Simulation summary

When a (110)-oriented surface of V8Mo4Cr [C2/m] (thickness t = 7.6 Å) is calculated with HSE06, the work function is 3.86 eV. We ran PBEsol on a (11-20)-oriented surface of CoPd2Ni [R3m] (thickness t = 6.6 Å) and found that its density of states within about 0.2 eV of the Fermi level is 1.395 states/eV per atom, its spin polarisation near the Fermi level is -70.33 % and its largest spin moment on one atom is 2.073 μB. We ran r2SCAN on a Pt_B center in cubic BN (site fraction 1/27) and found that its lattice constant a is 3.669 Å, its mean distance from the doped site to its 4 nearest neighbours is 1.913 Å and its change in volume per atom is 5.011 %. We ran PBEsol+D3(BJ) on a neutral K vacancy (next to 2 F and 4 H) in K4H3F [I4/mmm] (32-atom cell) and found that its theoretical widest gap near the Fermi level is 3.477 eV and its theoretical gap between filled and empty levels is 0.000 eV.